DFT (r2SCAN) run on Ga19Sb15P4 (R3) finished: formation energy = -0.27 eV per atom
DFT (r2SCAN) run on pentatitanium trisilicide (I4/mcm), spin-orbit: if heavy finished: resistivity at 300 K of a square wire 8 nm wide in r2SCAN, with any correction for spin-orbit coupling = 45.3 μΩ cm
DFT (r2SCAN) run on CsRbCa2H6 (Fm-3m) finished: calculated band gap = 3.70 eV
DFT (r2SCAN) run on Y6IrO12 (R-3) finished: free path beyond which half of the heat is carried at 300 K by the Boltzmann equation in r2SCAN = 45.7 nm, share of the heat-carrying phonons' scattering that is by four-phonon collisions at 300 K by the Boltzmann equation in r2SCAN = 7.0 %
r²SCAN+rVV10 run on KSnAsTe(1 1 0) surface (P4/mbm) (remark: may be polar) finished: surface energy = 0.66 J/m²
DFT (r2SCAN) run on Zn(OH)2·H2O(0 0 1) surface (P1) finished: surface energy = 0.34 J/m²
DFT (r2SCAN) run on Cu4MgNiGa2S8 (I-4m2) finished: shear modulus = 26 GPa, Young's modulus = 70 GPa
DFT (r2SCAN) run on Mg12GaP3N4 (P4/mmm) finished: contrast of the reflectance between polarisations at 555 nm = 6 points